DFT results

## Ga3MgPt (I4mm, #107)
MACE-MPA-0 (machine-learned potential) results
softest optical mode frequency at q = 0 (negative if unstable): 70.10 cm-1

## BaH2TeO2F4 (Pmn21), (100) surface, 16.4 Å film
HSE06 results
IP: 7.9 eV

## RhIn2 (Fm-3m), (111) surface, 3.6 Å film
LDA+SOC results
remark: doubtful: it includes the strain energy of another functional's geometry
surface energy σ: 1.0 J/m^2

## In2Ni (010) (Fddd, #70), 7.0 Å thin film
r2SCAN+rVV10 results
electron work function: 4.3 eV

## Ni2Al (Pnma)
HSE06 results
Debye temperature from elastic wave velocities: 460.9 K

## ISbZn (C2/c, #15), Ag replacing Zn (Ag_Zn), 1 out of 10
rVV10 results
calculated energy gap between occupied and unoccupied states: 0.000 eV

## Hf4GaAsN2 (P-6m2), (11-20) surface, 6.6 Å film
HSE06 results
calculated energy band gap: 0.0 eV

## Zr5TiZn4 (P4/mmm), neutral Zn vacancy (site 1 of 2), 40-atom cell, from the pure elements
GGA-PBEsol results
formation enthalpy: 1.7 eV

## ScSeZr (P4/nmm, #129)
WC results
DOS near E_F (about ±0.2 eV): 0.912 states/eV per atom

## MgZrAuAg (F-43m), Hf substituting for Zr, 1 in 8
r²SCAN results
energy of substitution: 0.2 eV

## Ag4Al (C2/m, #12), Au replacing Ag (Au_Ag), 1 out of 24
GGA-PBEsol results
DOS near E_F (about ±0.4 eV): 0.281 states/eV per atom

## RuIrO4 (Cmmm)
HSE06 results
DOS near E_F (about ±0.4 eV): 0.285 states/eV per atom